First-principles data

gallium antimonide, (110) facet, 6.4 Å thick film
functional: PBE+D3(BJ)
work function: 4.60 eV
lab value: work function = 4.76 eV (single crystal, (110) face, p-type)

delta-titanium dihydride, (110) facet, 10.9 Å thick film
functional: PET-MAD-S 1.6 (machine-learned potential)
surface energy: 1.55 J/m2

trigonal indium(III) arsenide (P3m1, #156), neutral In vacancy defect (Vac_In), 36 atoms/cell
functional: GGA-PBEsol
mean outward shift of the defect site's first shell of neighbours: -0.335 Å
largest shift of a host atom: 0.435 Å

tetragonal GeSi9 (I-4, #82), P substitutional on Si (P_Si) (site 1 of 3), 1 out of 27
functional: GGA-PBEsol
calculated widest gap near the Fermi level: 0.458 eV
calculated gap between filled and empty levels: 0.000 eV

monoclinic BiSb3S2Te4 (Cm, #8), (010) facet, 6.3 Å thick film
functional: GGA-PBE
remark: doubtful: the cells may differ in a second way, such as a distortion that only some of them made, so their differences needn't come from the stated change
electron affinity: 4.09 eV

orthorhombic TiHf3O8 (Immm, #71)
functional: MACE-MPA-0+D3(BJ) (machine-learned potential)
formation energy: -3.60 eV/atom

monoclinic Ga5Al3In2N10 (Pm, #6)
functional: GGA-PBEsol
density: 6.836 g/cm³
mean distance to the nearest neighbour: 2.107 Å
lattice constant a: 5.216 Å
lattice constant b: 3.010 Å
lattice constant c: 12.49 Å
β of the conventional cell: 98.02 °

hexagonal Ga2SeS (P-6m2, #187)
functional: PBE+D3(BJ)
lattice constant a: 3.696 Å
lattice constant c: 15.67 Å

CrVCl6, two-dimensional crystal
functional: RPBE
highest zone-centre vibration of the computed cell: 352.2 cm⁻¹
largest spin moment on one atom: 2.935 μB

orthorhombic FeMnLi2As2O8 (Pmc2_1, #26)
functional: WC
remark: not the ground state
net magnetic moment: 0.64 μB/atom

ThCu2 (P6/mmm), Co substituting for Cu, 16.7% Co
functional: PBEsol+SOC
density of states within about 0.4 eV of the Fermi level: 0.786 states/eV per atom

orthorhombic Al12Zr3Hf (Amm2, #38)
functional: r²SCAN
formation energy: -0.51 eV/atom

FeCoPd2 (Pmmm)
functional: PET-OMat-S (machine-learned potential)
bulk modulus: 150 GPa

orthorhombic NbIr2BiS8 (Pmn2_1, #31), two-dimensional crystal, 1L
functional: r2SCAN+D3(BJ)
cleavage energy: 0.37 J/m2

orthorhombic zirconium germanate (Cmmm, #65), (010) facet, 16.7 Å thick film
functional: r²SCAN
surface energy: 1.29 J/m2

BiSbTe3 (C2/m), sheet, 2 layers
functional: GLLB-SC
calculated smallest direct gap: 0.985 eV

fluorite-type lutetium dihydride, (111) facet, 5.8 Å thick film
functional: GGA-PBE
work function: 2.85 eV

rhombohedral NiCoSi4 (R-3m, #166), (11-20) facet, 3.8 Å thick film
functional: MACE-MPA-0 (machine-learned potential)
surface energy: 1.46 J/m2

tetragonal TaHfC2 (P4/mmm, #123), (110) facet, 6.8 Å thick film
functional: BLYP
work function: 2.82 eV

AlGaV2Se8 (C2)
functional: GGA-PBE
remark: doubtful: it includes the strain energy of another functional's geometry
energy of mixing from GaVSe4 and AlVSe4 in the I-4 structure: -0.405 meV/atom

SnSiO4 (Cmmm), neutral Sn vacancy, 24-atom cell
functional: LDA
remark: doubtful: the moment doesn't fit the electron count, so bands are partly filled on this k-mesh
net spin moment of the cell: 0.954 μB
largest spin moment on one atom: 0.134 μB

trigonal tin(IV) nitride (P31c, #159), neutral Sn vacancy defect (Vac_Sn) (site 1 of 2), 28 atoms/cell
functional: LAK
net spin moment of the cell: 4 μB
largest spin moment on one atom: 0.863 μB

zirconium dioxide, film, in (001) orientation,, with a thickness of about 8 Å
functional: SCAN
calculated band gap: 4.38 eV

L12 Pt3Mn (Pm-3m), (111) surface, 9.1 Å film
functional: WC
remark: doubtful
density of states within about 0.2 eV of the Fermi level: 1.003 states/eV per atom